First-principles data

- hexagonal LiSi2N3 (space group P61, no. 169): r2SCAN mass per unit volume 3.06 g/cc, E_coh per atom 5.48 eV/atom
- I4/mmm MoSi2(001) on Pnma SrSnO3(001): r2SCAN+rVV10 (remark: this method failed a lab check: work of separation) ideal work of separation 2.65 J m⁻²
- ScPO4(100)–Mo(110) interface: r2SCAN+rVV10 (remark: this method failed a lab check: a work of adhesion's change between two substrates) ideal work of separation 1.07 J m⁻², work of adhesion (lesser of the work of separation and twice the metal surface energy) 1.07 J m⁻², wetting angle θ 133 degrees
- P4/mcc NbTe4(100)/C2/c Pd5B2(201) junction: r2SCAN+rVV10 ideal work of separation 1.57 J m⁻², shortest nearest-neighbor distance across the interface 2.57 Å, work function of the film minus that of the substrate 0.188 eV